* InNbO3, neutral missing In atom (v_In) in a sheet, 30-atom cell: PBEsol (remark: doubtful) ionization energy 5.40 eV
* Pb4SnTe5(001) surface (I4/mmm), 16.0 Å film: PBEsol electron affinity 3.87 eV
* Al2BP3(100) surface (Imm2), 5.4 Å film: PBEsol surface energy 1.08 J/m²
* Ca3AgIn2(110) surface (P4/mmm), 5.2 Å film: HSE06 (remark: doubtful) density of states within about 0.2 eV of the Fermi level 0.413 states/eV per atom
* AlB7P6As2 (P3m1): r2SCAN lattice constant a 3.262 Å, lattice constant c 22.47 Å
* CrFe2Rh (I4/mmm): PBEsol (remark: doubtful) lattice constant a 3.607 Å, lattice constant c 7.261 Å, density 9.374 g/cm³, mean distance to the nearest neighbour 2.550 Å, shortest distance between two atoms 2.550 Å
* GaBP2 (Cmmm): PBEsol shear modulus (Hill average) 65.24 GPa, Young's modulus (Hill average) 162.5 GPa, highest zone-centre vibration of the computed cell 750.0 cm⁻¹, energy of mixing from GaP and BP in the P42/mnm structure 138.5 meV/atom, Poisson's ratio (Hill average) 0.245, Vickers hardness (empirical estimate) 9.852 GPa
* LiCd2GaSe4 (I-42m): HSE06 volume 26.3 Å³ per atom
* Cu4Ge2S2TeSe3 (P1): LDA density of states within about 0.4 eV of the Fermi level 0.298 states/eV per atom
* FeCoNi3 (I4mm), (100) surface, 3.7 Å film: EAM (force field) surface energy 2.06 J/m²
* Ca3AsP2 (P-62m), neutral missing P atom (v_P), 36-atom cell, from the pure elements: LDA (remark: doubtful: it includes the strain energy of another functional's geometry) formation energy 2.08 eV
* HfSnGe2O8 (Imm2), neutral Sn on the Ge site (Sn_Ge) (site 1 of 2), 36-atom cell, from the pure elements: MS-PBEl (remark: doubtful: it includes the strain energy of another functional's geometry) formation energy 0.18 eV
* La2InGa(110) surface (P4/mmm), 10.7 Å film: optB88-vdW density of states within about 0.2 eV of the Fermi level 0.906 states/eV per atom
* ZrCuSi2(100) surface (P4/nmm), 3.7 Å film: PBEsol mean distance to the nearest neighbour 2.368 Å, distance between the film's outermost nuclei 2.826 Å, shortest distance between two atoms 2.226 Å
* Pd6Ge2S (P-62m): PET-OMat-S (machine-learned potential) volume 15.3 Å³ per atom
* KLiNb2O6 (R3): HSE06 calculated band gap 5.56 eV
* In5AlAs3Sb3 (Pm), Cd on the In site (Cd_In) (site 4 of 5), 1 in 10: HSE06 calculated widest gap near the Fermi level 0.271 eV, calculated gap between filled and empty levels 0.000 eV
* ScPt2In, (110) slab, about 9 Å thick, with Ga for the outermost In: r2SCAN work function 4.13 eV
* V5RhPt4 (P4/mmm): vdW-DF3-opt1 (remark: doubtful: it includes the strain energy of another functional's geometry) formation energy -0.53 eV per atom
* InRhF6 (C2/m), sheet, 3 layers: PET-MAD-S 1.6+D3(BJ) (machine-learned potential) cleavage energy 0.36 J/m²
* MoW6Al (C2/m): HISS volume 15.5 Å³ per atom
* LaCO (C2/m), Ti on the La site (Ti_La), 1 in 8: r2SCAN net spin moment of the cell 1 μB, largest spin moment on one atom 0.062 μB
* Hf2Nb3TiC6 (C2/m), (100) surface, 9.5 Å film: r2SCAN mean distance to the nearest neighbour 2.161 Å, distance between the film's outermost nuclei 7.853 Å, shortest distance between two atoms 2.093 Å
* TaPd2 (Immm), Sn on the Pd site (Sn_Pd), 1 in 18: PBEsol density of states within about 0.4 eV of the Fermi level 0.530 states/eV per atom